Calculated properties

- PbSnGeTe4 (space group R3m), sheet, 1 layer: rev-vdW-DF2 E_form -0.11 eV per atom
- InGaBN3 (space group P63/m): rev-vdW-DF2 E_form -0.27 eV per atom
- Cd2Zn2PbGeO8 (space group Pmm2): r2SCAN meta-GGA E_form -1.39 eV per atom
- ZrMo2O8 (space group P-3m1), sheet, 1 layer: DFT-LDA (remark: doubtful: it includes the strain energy of another functional's geometry) E_form -2.56 eV per atom
- Ge2Sb4Se3Te5 (space group Cm, monoclinic): r2SCAN+rVV10 (remark: doubtful: it includes the strain energy of another functional's geometry) E_form -0.14 eV per atom
- SnZrNa4Se6 (space group P1, triclinic): DFT (PBE) (remark: doubtful: it includes the strain energy of another functional's geometry) E_form -0.99 eV per atom
- HfCo2Si (space group P4/mmm): DFT (PBEsol) E_form -0.51 eV per atom
- VNbP2 (space group Imm2, orthorhombic): DFT (PBE) E_form -0.92 eV per atom
- Ti2CTe2 (space group I4/mmm, tetragonal), two-dimensional crystal, 1-layer: rVV10 E_form -0.34 eV per atom
- LiSi2N3 (space group Cmc21, orthorhombic): r2SCAN meta-GGA E_form -1.37 eV per atom
- ZnCu3O4 (space group Pmmm, orthorhombic): DFT-LDA E_form -0.85 eV per atom
- vulcanite (copper(II) telluride), two-dimensional crystal, 1-layer: PBE+D3(BJ) E_form 0.09 eV per atom
- WSnHfGeO8 (space group Imm2, orthorhombic): DFT (PBEsol) E_form -2.13 eV per atom
- CdIrTh (space group P-62m, hexagonal): DFT (PBEsol) E_form -0.57 eV per atom
- NbSSe (space group P63mc): PET-OMAD-S (machine-learned potential) (remark: doubtful: it includes the strain energy of another functional's geometry) E_form -1.00 eV per atom
- MnSTe (space group Pca21): DFT (PBE) (remark: doubtful: it includes the strain energy of another functional's geometry) E_form -0.15 eV per atom
- AlGaPN (space group I212121, orthorhombic): DFT (PBE) E_form -0.58 eV per atom
- rutile (titania): DFT (PBE) (remark: doubtful: it includes the strain energy of another functional's geometry) E_form -2.99 eV per atom; vs measured: formation enthalpy = -944 kJ/mol, or -3.261 eV/atom (rutile, 298 K)
- InAl3Ti12N4 (space group Im-3m, cubic): DFT (PBE) E_form -0.93 eV per atom
- Al2GaPSb2 (space group P3m1, trigonal): PET-OMat-S+D3(BJ) (machine-learned potential) E_form -0.16 eV per atom
- Hg2SeTe (space group Pmc21, orthorhombic): r2SCAN+D3(BJ) (remark: doubtful: it includes the strain energy of another functional's geometry) E_form -0.18 eV per atom
- ZrTi2CN2 (space group P3m1, trigonal): DFT-LDA (remark: doubtful: it includes the strain energy of another functional's geometry) E_form -1.90 eV per atom
- Sn3Si7C2 (space group Cm, monoclinic): r2SCAN meta-GGA E_form 0.39 eV per atom
- GaIn4Sb3P2 (space group Imm2, orthorhombic): DFT (PBEsol) E_form -0.12 eV per atom
- Ta2NbV2C5 (space group Immm, orthorhombic): revPBE (remark: doubtful: it includes the strain energy of another functional's geometry) E_form -0.55 eV per atom
- Sc2Se2Te (space group R3m, rhombohedral): DFT-LDA (remark: doubtful: it includes the strain energy of another functional's geometry) E_form -1.58 eV per atom
- Al6CuPt3Co2 (space group Pmm2, orthorhombic): PET-OMat-S (machine-learned potential) E_form -0.70 eV per atom
- InGa4As2P3 (space group P1): r2SCAN meta-GGA (remark: doubtful: it includes the strain energy of another functional's geometry) E_form -0.46 eV per atom
- TiHfSrBaO6 (space group I-4, tetragonal): SevenNet-0 (machine-learned potential) E_form -3.28 eV per atom
- willemite-II silicon nitride (space group I-43d, cubic): PET-OMat-S+D3(BJ) (machine-learned potential) E_form -1.21 eV per atom; vs measured: Si3N4 (phase not stated): formation enthalpy = -787.8 kJ/mol, or -1.166 eV/atom (298.15 K)
- Ti4CN (space group I-4m2, tetragonal): RPBE (remark: doubtful: it includes the strain energy of another functional's geometry) E_form -0.89 eV per atom
- NiPtGeSi (space group P21/m, monoclinic): SevenNet-l3i5 (machine-learned potential) E_form -0.51 eV per atom